ZrO2 with the monoclinic P21/c structure, La acceptors on 12.5% of the cation sublattice, O-site vacancies (3.12%) providing charge compensation (clamped to the polar phase's (001) plane at 0% biaxial strain, in its own lowest orientation, one quasi-random Zr28La4O62 cell) was studied in GGA-PBEsol (remark: not checked against measurements), where its mean static permittivity (at fixed strain) equals 21.5, its static permittivity normal to the film (at fixed strain, with its long axis along the film's normal and its twofold axis in the film's plane) equals 18.7, its mean optical permittivity equals 5.20, its lowest principal static permittivity (at fixed strain) equals 18.6, its middle principal static permittivity (at fixed strain) equals 22.2 and its highest principal static permittivity (at fixed strain) equals 23.6.